Simulation summary

According to HSE06 on r²SCAN geometries, a Ga atom (bonded to 5 O; to 6 O without the defect; 3.94 Å from the defect) at an O vacancy (charge +2; the missing O was bonded to 1 In and 2 Ga; nearest metals Ga at 2.1 Å, Ga at 2.2 Å, In at 2.9 Å, In at 3.3 Å and Ga at 3.4 Å) in amorphous oxide of In and Ga in the atomic ratio 1:2 (remark: such values missed their lab check; a learned potential made the glass) has a ⁷¹Ga QCC (C_Q) of -18.7 MHz.
At the LAK on r²SCAN geometries level, a Ga atom (bonded to 4 O; to 5 O without the defect; 3.76 Å from the defect) at an O vacancy (charge +2; the missing O was bonded to 3 Ga; nearest metals Ga at 1.9 Å, Ga at 1.9 Å, Ga at 2.0 Å, Ga at 3.1 Å and Ga at 3.2 Å) in Ga2O3 (amorphous) (remark: such values missed their lab check; a learned potential made the glass) shows a ⁷¹Ga QCC (C_Q) of -18.6 MHz.
At the r²SCAN with semicore states level, a Ga atom (bonded to 4 O at 1.83 to 1.86 Å) (the 3rd highest in coupling of 3 such) in In-Ga-Zn oxide (amorphous, 2:3:1 metal atomic ratio) (melt-quench model no. 7, without defects) (remark: such values missed their lab check; a learned potential made the glass) shows a ⁷¹Ga QCC (C_Q) of -8.3 MHz.
At the r2SCAN meta-GGA level, a Ga atom (bonded to 5 O; to 4 O without the defect; 3.80 Å from the defect) at an O vacancy (charge +2; the missing O was bonded to 3 Ga; nearest metals Ga at 2.1 Å, Ga at 2.3 Å, Ga at 2.7 Å, Ga at 2.7 Å and Ga at 3.8 Å) in amorphous oxide of In and Ga in the atomic ratio 1:5 (remark: such values missed their lab check; a learned potential made the glass) shows a ⁷¹Ga QCC (C_Q) of 13.4 MHz and an electric-field-gradient (EFG) asymmetry η of 0.66.
At the r2SCAN meta-GGA level, a Ga atom (bonded to 5 O; 3.98 Å from the defect) at interstitial H (charge +1; as a hydroxyl; nearest metals Ga at 2.4 Å, Zn at 2.5 Å, Ga at 3.0 Å, Ga at 3.1 Å and Ga at 3.2 Å) in amorphous Ga-Zn oxide (Ga:Zn = 5:1) (remark: such values missed their lab check; a learned potential made the glass) shows a ⁷¹Ga QCC (C_Q) of 11.9 MHz and an electric-field-gradient (EFG) asymmetry η of 0.57.
According to r2SCAN meta-GGA, a Ga atom (bonded to 4 O; 3.81 Å from the defect) at interstitial H (charge -1; as a hydroxyl; nearest metals Ga at 2.4 Å, Ga at 2.4 Å, Ga at 2.6 Å, Ga at 2.9 Å and Ga at 3.0 Å) in amorphous oxide of Ga and Zn in the atomic ratio 2:1 (remark: such values missed their lab check; a learned potential made the glass; metals trap two of the electrons; includes a lasting rearrangement of the glass) has a ⁷¹Ga QCC (C_Q) of 19.6 MHz and an electric-field-gradient (EFG) asymmetry η of 0.78.
At the LAK on r²SCAN geometries level, a Ga atom (bonded to 4 O at 1.82 to 1.88 Å) (the lower in coupling of 2 such) in In-Ga-Zn oxide (amorphous, 1:2:1 metal atomic ratio) (melt-quench model no. 8, without defects) (remark: such values missed their lab check; a learned potential made the glass) shows a ⁷¹Ga QCC (C_Q) of 13.3 MHz.
At the HSE06 on r²SCAN geometries level, a Ga atom (bonded to 4 O; 3.33 Å from the defect) at an O vacancy holding one H (charge -1; as H on metal; the missing O was bonded to 2 Ga; nearest metals Ga at 1.9 Å, Ga at 2.3 Å, Zn at 2.6 Å, Ga at 2.9 Å and Zn at 3.0 Å) in In-Ga-Zn oxide (amorphous, 1:4:1 metal atomic ratio) (remark: such values missed their lab check; a learned potential made the glass; metals trap two of the electrons, and in HSE06 such forms are almost never as stable as charge +1) shows a ⁷¹Ga QCC (C_Q) of 12.4 MHz.